Simulation summary

[r2SCAN molecular dynamics] hydroxylated monoclinic HfO₂(-111) (2.3 terminal and 2.3 bridging OH per nm²) with 6.1 HF per nm² added, recoil ejection of H2O from the surface, centre-of-mass kick of H₂O away from the surface along its normal, H₂O not covalently bonded, O uppermost, 1.31 nm² cell, 0 K (remark: not checked against measurements; may be off, as the trajectory didn't conserve energy well): estimated final outward KE of escaped H₂O following a recoil of 0.8847 eV = 0.02 eV